{"formula": "W2Re (001) surface", "sg": "Fmmm, no. 69", "case": "13.3 Å thin film", "xc": "GGA-PBEsol", "E_surf [J m-2]": 3.65}
{"formula": "SiC", "sg": "Cm", "case": "(010) surface, 7.0 Å film", "xc": "GGA-PBE", "E_surf [J m-2]": 1.27, "experiment": "SiC (phase not stated): mean surface energy = 2.8 J/m² (ceramic)"}
{"formula": "tetragonal SnP (100) surface", "case": "5.8 Å thin film", "xc": "GGA-PBE", "E_surf [J m-2]": 0.62}
{"formula": "pyrite PdSe2 (100) surface", "case": "15.8 Å thin film", "xc": "r²SCAN", "E_surf [J m-2]": 0.28}
{"formula": "brookite TiO2 (010) surface", "case": "4.6 Å thin film", "xc": "SevenNet-0 (machine-learned potential)", "E_surf [J m-2]": 0.54, "experiment": "TiO2 (brookite, Pbca): mean surface energy = 1 J/m² (calorimetry)"}
{"formula": "scheelite ZrGeO4 (001) surface", "case": "5.3 Å thin film", "xc": "PET-OMAD-S+D3(BJ) (machine-learned potential)", "E_surf [J m-2]": 1.41}
{"formula": "Co3Pd2 (001) surface", "sg": "C2/m, no. 12", "case": "8.2 Å thin film", "xc": "GGA-PBEsol", "E_surf [J m-2]": 2.30}
{"formula": "orthorhombic MgSiN2", "sg": "Pna21", "case": "(010) surface, 12.9 Å film", "xc": "PET-OMat-S+D3(BJ) (machine-learned potential)", "E_surf [J m-2]": 2.44}
{"formula": "CsI3 (001) surface", "sg": "Pnma, no. 62", "case": "15.1 Å thin film", "xc": "PET-OMat-S (machine-learned potential)", "E_surf [J m-2]": 0.05}
{"formula": "VWN2", "sg": "Imm2", "case": "(100) surface, 7.1 Å film", "xc": "SevenNet-0 (machine-learned potential)", "E_surf [J m-2]": 1.83}
{"formula": "Mg3ZnO4", "sg": "R-3m", "case": "(11-20) surface, 4.5 Å film", "xc": "GGA-PBE", "E_surf [J m-2]": 2.03}
{"formula": "Pd2Ni3", "sg": "C2/m", "case": "(100) surface, 7.3 Å film", "xc": "GGA-PBEsol", "E_surf [J m-2]": 2.24}